Relaxed structures from a DFT study of the etch step *OH + *OH → *O + H2O(g) (H2O forming from OH and a neighbouring OH; once the site has reacted with 2 HF) on bare amorphous HfO2

They can include metastable forms and reference structures, such as a clean host or a free molecule. Learned potentials proposed many of the starting structures, and made any amorphous part.

A slab (F2H6Hf28O58), relaxed in r2SCAN+rVV10 with the first 49 atoms held:
94
Lattice="11.0452 0 0 -0.3012 10.8186 0 0 0 25" pbc="T T F"
H 3.936 6.808 6
O 4.147 7.473 6.655
H 0.503 1.544 7.021
H 2.618 3.776 7.005
O 1.034 0.885 7.479
O 1.971 3.436 7.627
H 6.892 8.544 7.691
O 1.544 9.102 7.87
O 9.528 8.735 8.066
Hf 3.057 7.979 8.209
H 4.377 10.627 8.22
O 2.018 6.307 8.3
O 4.565 9.685 8.312
O 6.901 8.257 8.61
Hf -0.088 9.996 8.559
O 10.165 4.413 8.75
Hf 2.333 1.742 8.914
O 4.261 1.958 8.916
Hf 1.026 4.792 8.981
H 6.879 6.044 8.958
O 9.872 0.572 9.287
O 6.962 5.309 9.578
O 7.571 2.533 9.751
Hf 8.725 8.243 9.782
O 1.72 0.124 9.932
Hf 5.617 9.168 10.042
O 1.548 3.061 10.13
Hf 8.717 4.309 10.109
O 3.958 7.954 10.117
Hf 5.618 2.347 10.356
O 9.403 6.454 10.389
O 10.53 9.066 10.431
O 5.564 0.263 10.567
Hf 8.797 1.012 10.78
O 7.66 9.826 10.836
O 0.983 5.385 10.872
O 5.046 4.194 10.951
O 6.887 7.56 10.973
O 9.74 2.813 11.216
Hf 6.206 5.764 11.69
O 1.466 8.172 11.661
Hf 0.733 10.249 11.7
Hf -0.152 6.857 11.828
Hf 0.517 3.438 11.92
O 7.726 4.499 11.956
O 4.279 2.079 12.061
O 6.846 1.814 12.203
Hf 3.387 7.977 12.179
O 5.192 9.052 12.168
O 9.915 0.155 12.292
O 4.136 6.116 12.339
O 0.952 1.481 12.355
O 2.827 10.204 12.489
Hf 5.117 0.271 12.611
O 10.308 5.04 12.594
Hf 7.389 8.721 12.741
Hf 3.961 3.939 12.758
O 9.413 8.065 12.857
O 2.025 4.096 13.191
O 6.763 6.899 13.412
O 6.661 10.428 13.583
Hf 7.431 3.095 13.66
O 5.716 4.471 13.679
O 0.469 9.872 13.744
O 0.511 6.834 13.874
Hf 10.716 1.014 14.005
O 10.933 3.093 14.246
O 3.071 8.171 14.233
O 8.714 1.633 14.404
O 4.455 0.328 14.484
Hf 10.379 5.107 14.57
O 8.385 4.702 14.677
O 3.781 2.989 14.763
Hf 10.265 8.572 14.799
O 7.939 8.664 14.946
Hf 2.327 10.165 14.885
O 1.51 1.152 15.022
O 6.295 2.557 15.222
Hf 1.845 3.165 15.224
Hf 7.621 6.55 15.182
Hf 2.004 6.815 15.285
Hf 7.628 10.758 15.272
O 9.672 10.438 15.443
O 3.573 5.571 15.586
O 9.609 6.769 15.62
Hf 5.126 4.363 15.735
O 0.955 5.03 15.749
O 1.046 8.493 15.907
Hf 4.884 1.147 16.241
O 6.359 5.774 16.391
O 6.534 0.156 16.616
O 3.106 10.725 16.64
F 2.188 2.943 17.103
F 4.855 3.006 17.298

A slab (F2H6Hf28O58), relaxed in r2SCAN+rVV10 with the first 49 atoms held:
94
Lattice="11.0452 0 0 -0.3012 10.8186 0 0 0 25" pbc="T T F"
H 3.936 6.808 6
O 4.147 7.473 6.655
H 0.503 1.544 7.021
H 2.618 3.776 7.005
O 1.034 0.885 7.479
O 1.971 3.436 7.627
H 6.892 8.544 7.691
O 1.544 9.102 7.87
O 9.528 8.735 8.066
Hf 3.057 7.979 8.209
H 4.377 10.627 8.22
O 2.018 6.307 8.3
O 4.565 9.685 8.312
O 6.901 8.257 8.61
Hf -0.088 9.996 8.559
O 10.165 4.413 8.75
Hf 2.333 1.742 8.914
O 4.261 1.958 8.916
Hf 1.026 4.792 8.981
H 6.879 6.044 8.958
O 9.872 0.572 9.287
O 6.962 5.309 9.578
O 7.571 2.533 9.751
Hf 8.725 8.243 9.782
O 1.72 0.124 9.932
Hf 5.617 9.168 10.042
O 1.548 3.061 10.13
Hf 8.717 4.309 10.109
O 3.958 7.954 10.117
Hf 5.618 2.347 10.356
O 9.403 6.454 10.389
O 10.53 9.066 10.431
O 5.564 0.263 10.567
Hf 8.797 1.012 10.78
O 7.66 9.826 10.836
O 0.983 5.385 10.872
O 5.046 4.194 10.951
O 6.887 7.56 10.973
O 9.74 2.813 11.216
Hf 6.206 5.764 11.69
O 1.466 8.172 11.661
Hf 0.733 10.249 11.7
Hf -0.152 6.857 11.828
Hf 0.517 3.438 11.92
O 7.726 4.499 11.956
O 4.279 2.079 12.061
O 6.846 1.814 12.203
Hf 3.387 7.977 12.179
O 5.192 9.052 12.168
O 9.911 0.16 12.287
O 0.953 1.477 12.349
O 4.173 6.114 12.377
O 2.838 10.192 12.491
Hf 5.084 0.267 12.639
O 10.291 5.038 12.583
Hf 3.971 3.938 12.776
O 9.399 8.069 12.839
Hf 7.373 8.716 12.75
O 2.023 4.117 13.163
O 6.761 6.874 13.408
Hf 7.481 3.152 13.549
O 6.634 10.428 13.587
O 5.761 4.368 13.734
O 0.461 9.867 13.737
O 0.488 6.845 13.873
Hf 10.703 1.012 13.999
O 10.931 3.093 14.217
O 3.05 8.161 14.233
O 8.694 1.651 14.389
O 4.413 0.41 14.521
Hf 10.379 5.121 14.562
O 3.761 3.101 14.73
O 8.392 4.674 14.689
Hf 10.244 8.565 14.786
O 7.923 8.655 14.932
Hf 2.319 10.169 14.898
O 1.507 1.143 15.011
F 6.336 2.365 15.111
Hf 1.822 3.155 15.212
Hf 7.599 6.517 15.192
Hf 1.987 6.839 15.331
Hf 7.62 10.757 15.268
O 9.659 10.441 15.426
O 9.591 6.763 15.614
O 0.953 5.026 15.717
Hf 4.995 4.379 15.91
O 3.529 5.677 15.861
O 1.008 8.497 15.917
Hf 4.843 1.083 16.394
O 6.377 5.744 16.417
O 6.573 0.165 16.641
O 3.068 10.627 16.682
F 2.035 2.915 17.097
O 4.891 2.915 17.188
